{"compound": "tetragonal Ti5ZnAl2", "space_group": "I4/mmm, #139", "method": "r2SCAN meta-GGA", "spectral width of the hyperbolic regime [eV]": 0.00, "mean imaginary part of the interband dielectric function from 800 to 2500 nm": 49}
{"compound": "monoclinic Rb2La2USe6", "space_group": "C2/m, #12", "method": "r²SCAN+rVV10", "average volume per atom [Å^3/atom]": 35.5}
{"compound": "monoclinic Co2Al9", "space_group": "P2_1/c, #14", "method": "r2SCAN meta-GGA", "elastic stiffness C44 [GPa]": 93.7, "elastic stiffness C55 [GPa]": 72.2, "elastic stiffness C66 [GPa]": 77.8, "elastic stiffness C15 [GPa]": -17.5, "elastic stiffness C25 [GPa]": 3.2, "elastic stiffness C35 [GPa]": -11.3}
{"compound": "Y2Ni6B", "space_group": "Fm-3m", "method": "r2SCAN meta-GGA", "shortest Ni–B distance [Å]": 2.03, "shortest Y–Ni distance [Å]": 2.75}
{"compound": "cubic Rb2KAlH6", "space_group": "Fm-3m, #225", "method": "r2SCAN meta-GGA", "highest NQR transition frequency for H [MHz]": 0.033}
{"compound": "cubic SrAg4F12", "space_group": "Im-3m, #229", "method": "r2SCAN meta-GGA", "R at λ = 450 nm [%]": 40, "R at λ = 550 nm [%]": 77, "R at λ = 633 nm [%]": 83, "R at λ = 650 nm [%]": 83}
{"compound": "rhombohedral La2Co3Ge", "space_group": "R-3m, #166", "method": "r2SCAN meta-GGA", "Co–Co nearest-neighbor distance [Å]": 2.62, "shortest Co–Ge distance [Å]": 2.79, "shortest La–Co distance [Å]": 3.08}
{"compound": "triclinic In2O(PO4)", "space_group": "P-1, #2", "method": "r²SCAN shifted to the HSE06 gap", "zero-frequency electronic refractive index": 1.95, "high-frequency relative permittivity": 3.80, "refractive index at 589 nm": 2.02, "static electronic birefringence": 0.190, "birefringence (λ = 589 nm)": 0.271, "Abbe value": 17}
{"compound": "C4H6N2O4", "space_group": "P-1", "method": "r²SCAN+rVV10", "effective mass mn* for electrons 13° away from [101] [m_e]": 3.3, "effective mass mn* for electrons 14° away from [10−1] [m_e]": 5.5, "me* at 9° from the (010) plane normal [m_e]": 19}
{"compound": "monoclinic Co2Sn5", "space_group": "C2/c, #15", "method": "r2SCAN meta-GGA", "average volume per atom [Å^3/atom]": 19.9}
{"compound": "Bi6VO8(PO4)2", "space_group": "C2", "method": "HSE06 hybrid DFT", "calculated smallest direct gap [eV]": 3.67, "calculated band gap with SOC [eV]": 3.49}
{"compound": "rhombohedral Cs3CaIn3I8", "space_group": "R-3m, #166", "method": "r²SCAN+rVV10", "average Bader charge of Cs [e]": 0.81, "average Bader charge of Ca [e]": 1.53, "average Bader charge of In [e]": 0.65, "average Bader charge of I [e]": -0.74}
{"compound": "monoclinic NaCuHfS3", "space_group": "P2_1/m, #11", "method": "r2SCAN meta-GGA", "E_coh (SOC) [eV atom⁻¹]": 4.70}
{"compound": "triclinic Sr4Nb2O9", "space_group": "P-1, #2", "method": "r2SCAN meta-GGA", "average volume per atom [Å^3/atom]": 14.5}
{"compound": "cubic Ti6Ni7Ga16", "space_group": "Fm-3m, #225", "method": "r2SCAN meta-GGA", "shear modulus [GPa]": 78.9, "tensile modulus [GPa]": 199, "Poisson's ratio": 0.26, "density ρ [g/cc]": 7.41, "bulk modulus B [GPa]": 137, "universal anisotropy factor AU": 0.28}
{"compound": "orthorhombic SrCaSi3", "space_group": "Cmcm, #63", "method": "r2SCAN meta-GGA", "Si–Si nearest-neighbor distance [Å]": 2.34, "shortest Ca–Si distance [Å]": 3.05, "shortest Sr–Si distance [Å]": 3.29}